DFT results

| Crystal | Case | Theory | Remark | Result |
|---|---|---|---|---|
| elementary step Al(CH3)2ClI* → Al(CH3)ClI* + CH3* on the Al-terminated D0₂₃-ZrAl3(110) slab | - | optB88-vdW//rev-vdW-DF2 | this method puts whole depositions too far uphill | ΔE_rxn (species adsorbed separately) -0.33 eV |
| α-cristobalite SiO2(101) with 4.9 single silanols per nm² | reaction O-Hf(C5H5)(NMe2)2* + O → O-HfO(C5H5)(NMe2)* + NMe2 (ligand's substitution by a radical; following O-H* + HfCp(NMe2)3 → O-Hf(C5H5)(NMe2)2* + HNMe2; the grafted Hf is bonded to one O of the surface), 1.63 nm² cell | HSE06-D3(BJ)//r2SCAN+rVV10 | not checked against measurements | reaction energy with reactants and products at infinite separation -2.15 eV |